ωB97M-V/SMD//B3LYP-D4 with no outer waters run on aqueous [V(C3H2O4)(H2O)4]⁺ ion, octahedral, triplet, ligand bound by 2 carboxyl O; ligand, in any protonation state: malonate finished: smallest Wiberg index between vanadium and a coordinated carboxyl oxygen = 0.53, highest V–O(carboxyl) Wiberg bond order = 0.57, minimum vanadium–water Wiberg bond index = 0.31, greatest V–Ow Wiberg index among the water ligands = 0.34